Simulation summary

HSE06+SOC run on bismuth tungsten oxide [Cmc2_1], electrons finished: Seebeck coefficient at 600 K (doping 1e+18 per cm³) = -598 μV/K, Seebeck coefficient at 600 K (doping 1e+19 per cm³) = -400 μV/K, Seebeck coefficient at 600 K (doping 1e+20 per cm³) = -205 μV/K, Seebeck coefficient at 600 K (doping 1e+21 per cm³) = -58 μV/K
HSE06+SOC run on ordered Mg0.5Zn0.5Se [Pna2_1], electrons finished: Seebeck coefficient at 600 K (doping 1e+18 per cm³) = -363 μV/K, Seebeck coefficient at 600 K (doping 1e+19 per cm³) = -177 μV/K, Seebeck coefficient at 600 K (doping 1e+20 per cm³) = -54 μV/K
HSE06+SOC run on Na2ZnV2O7 [P-421m], electrons (remark: The electrons are so heavy that they may hop rather than move in bands, which the calculation assumes) finished: Seebeck coefficient at 600 K (doping 1e+18 per cm³) = -828 μV/K, Seebeck coefficient at 600 K (doping 1e+19 per cm³) = -630 μV/K, Seebeck coefficient at 600 K (doping 1e+20 per cm³) = -431 μV/K, Seebeck coefficient at 600 K (doping 1e+21 per cm³) = -228 μV/K
r2SCAN+SOC run on rock-salt erbium monoantimonide, holes (remark: The undoped crystal's own electrons and holes change the coefficient by 10 μV/K or more up to 10²¹ per cm³ at 300 K, up to 10²¹ at 600 K and up to 10²¹ at 900 K, and the second set's often at heavier doping and lower temperature too. Those values, of which some even have their sign reversed, hang on the overlap, and on giving electrons and holes the same relaxation time. r2SCAN can close a real gap. In the DFT code and without spin-orbit coupling, HSE06 gives these bands no gap) finished: Seebeck coefficient at 600 K (doping 1e+18 per cm³) = -13 μV/K, Seebeck coefficient at 600 K (doping 1e+19 per cm³) = -13 μV/K, Seebeck coefficient at 600 K (doping 1e+20 per cm³) = -12 μV/K, Seebeck coefficient at 600 K (doping 1e+21 per cm³) = 5 μV/K